Simulation summary

| Compound | Symmetry | System | Method | Remark | Result |
|---|---|---|---|---|---|
| ZrPdSb | Pnma | r2SCAN cell and atomic positions, with c > a > b | LAK | - | ballistic conductance per unit area across the (001) plane 0.254 ×10¹⁵ S/m²; ballistic conductance per unit area across the (100) plane 0.311 ×10¹⁵ S/m²; ballistic conductance per unit area across the (010) plane 0.232 ×10¹⁵ S/m²; ballistic conductance per unit area across the (110) plane 0.255 ×10¹⁵ S/m²; ballistic conductance per unit area across the (101) plane 0.311 ×10¹⁵ S/m²; ballistic conductance per unit area across the (011) plane 0.239 ×10¹⁵ S/m² |
| pair of neutral Cd and I atoms in vacuum | - | putative electronic ground state | scalar-relativistic r2SCAN | - | HOMO level at 1.4 Å separation -3.77 eV; HOMO level at 1.5 Å separation -4.00 eV; HOMO level at 1.6 Å separation -4.19 eV; HOMO level at 1.8 Å separation -4.51 eV; HOMO level at 2 Å separation -4.80 eV; HOMO level at 2.2 Å separation -5.08 eV |
| Si(110):H with one Si–H bond per top-layer atom | - | reaction Si-H* + SiMe3(NMe2) → Si-NMe2* + SiHMe3 (SiMe3(NMe2) = (dimethylamino)trimethylsilane), in-plane cell area 1.25 nm² | HSE06-D3(BJ)//r2SCAN+rVV10 | not checked against measurements | E(adsorbed products) − E(separated reactants) -0.23 eV; reaction energy between isolated reactants and isolated products 0.16 eV; energy of desorption of the volatile product 0.40 eV |
| gaseous SbClBr2 | - | name: dibromochloroantimony | ωB97M-V//ωB97X-D3(BJ) | - | energy change of the cation on relaxation from the neutral geometry -0.23 eV; energy change of the anion on relaxation from the neutral geometry -1.55 eV |
| Sn-doped SiGe (F-43m, 8.7×10²⁰ cm⁻³, 3.7% of Si sites substituted) | - | non-SOC calculation, ordered alloy host at its undoped r2SCAN lattice constants, periodic neutral impurity array | TASK on r2SCAN geometries | not checked against measurements | conduction band velocity normalized to the undoped band's at the level one electron per dopant would reach (corrected for the dopant array's band folding) 1; fraction of spectral weight remaining in the unfolded conduction band at the one-electron-per-dopant filling level 99 %; Sn character of the CB (at EF for 1 e⁻ per dopant) 1.6 %; fraction of the conduction band on the replaced host atom prior to doping, at the filling level for one electron per dopant 1.7 % |
| Zr5GeSb3 | P63/mcm | r2SCAN-optimized geometry | DFT-r2SCAN | - | mean Fermi velocity vF 3.94 ×10⁵ m/s |
| an O vacancy with added Cl near the interface of amorphous SiO2 on amorphous InGaZnO4 | - | 1.6 Å into the amorphous SiO2 from interface 1 | DFT-r2SCAN | one site in one model; includes a wider rearrangement of the stack; not checked against measurements | energy gain on capture of a free Cl atom (positive if bound), Fermi level at the a-InGaZnO4 valence band maximum 2.09 eV; binding energy of Cl relative to a free Cl atom (positive if bound), Fermi level at midgap of amorphous InGaZnO4 2.85 eV; Cl binding energy with EF at the conduction band edge of a-InGaZnO4 (free-atom reference, positive = bound) 3.60 eV |
| Ga2O3 | C2/m | β-gallia-type structure, axes b < c < a, β = 104°, in shear on (100) along [001], other stresses relaxed | DFT-r2SCAN | - | strain perpendicular to the slip plane at a shear strain of 21% 5.0 %; strain perpendicular to the slip plane at a shear strain of 21.9% 5.7 %; strain perpendicular to the slip plane at a shear strain of 22.3% 6.1 % |
| ZrO2:Ge (3.12 cat%) in the monoclinic P21/c phase | - | relaxed lattice parameters and positions (zero stress), one Zr31GeO64 SQS, no configurational averaging | DFT-HSE06 | not checked against measurements | shortest cell edge in the pseudocubic setting 5.141 Å; intermediate pseudo-cubic cell parameter 5.172 Å; long-axis lattice parameter of the pseudocubic cell 5.339 Å |
| gas-phase dissociative electron attachment e⁻ + SMe → CH3 + S⁻ | - | parent molecule: methanethiyl radical | r2SCAN-D4//ωB97X-D3(BJ) | not checked against measurements | thermochemical reaction threshold ΔE(0 K) 0.92 eV |
| CuAu-ordered GaAlAs2 | - | scandium substituting for gallium (Sc_Ga), atomically ordered alloy, each species in equilibrium with its pure elemental phase | rev-vdW-DF2 with HSE06 band edges | not checked against measurements | defect formation enthalpy with the Fermi energy at midgap -0.55 eV; lowest-formation-energy charge state at midgap 0.00 e |
| beta-Si3N4 | - | antimony substituting for nitrogen (Sb_N), charge -1, spin 1/2, on the N site with 3 Si at a mean 1.74 Å, about Cs symmetry, nucleus: Si with 3 N at 1.76 to 1.83 Å and 1 Sb at 2.36 Å, with the most spin | PBEsol on HSE06 geometries | this charge is never the stable one | local spin population from Voronoi analysis 0.310 electrons |
| protolytic elimination of H2 from SiHCl3 + HI to form SiCl3I in the gas phase | - | - | ωB97M-V//ωB97X-D3(BJ) | this method missed its lab check on activation energies | singlet TS enthalpy relative to isolated reactants (T = 298 K) 188.6 kJ/mol |
| carbon-doped oxide (SiCOH) with two CH3 for every three Si (amorphous Si27C18O45H54 model) | - | one Kr atom, single-cell bottleneck, center-to-nearest-atom distance 1.78 Å in the pristine glass, closest approach 2.72 Å between Kr and H | transition-state theory on r2SCAN+rVV10 | not checked against measurements; the glass is a bond-switching model; one of the path's saddles is unconfirmed, so the barrier may be too low; uncertain by an order of magnitude or more; a real film may be far more permeable | common logarithm of that cell's permeation coefficient in mol/(m s Pa) for a dilute gas at 25 °C -18.5; common logarithm of that cell's permeation coefficient in mol/(m s Pa) for a dilute gas at 200 °C -16.8; common logarithm of that cell's permeation coefficient in mol/(m s Pa) for a dilute gas at 400 °C -15.9 |
| gas-phase reaction InEt3 → InHEt2 + C2H4 | - | - | PBE0-D3(BJ) | not checked against measurements | ΔH_rxn at 298 K 110.3 kJ/mol; reaction entropy at a temperature of 298 K and a pressure of 1 bar 152 J/(mol K) |
| the reaction COH* → OH* + C* on Ni-terminated δ-Ni2Si(100) (axes b < a < c) | - | - | harmonic transition-state theory on rev-vdW-DF2 | this method missed its lab check on barriers | log10 of the forward rate constant in s⁻¹ at 200 °C 1.5; log10 of the forward rate constant in s⁻¹ at 300 °C 3.4; log10 of the forward rate constant in s⁻¹ at 400 °C 4.8; lg(k_rev/s⁻¹) at 300 °C, site-normalised, unit coverages 0.3 |